Computed values

At the r2SCAN+rVV10 level, monoclinic Cu2OF2 (#15) shows a bulk modulus of 120 GPa.